Computed values

RbHf2(AsO4)3 (R-3c) | DFT (r2SCAN) | electronic permittivity by r2SCAN 2.96
MoAlGe(111) slab (F222) | DFT (r2SCAN) | surface energy 1.89 J/m2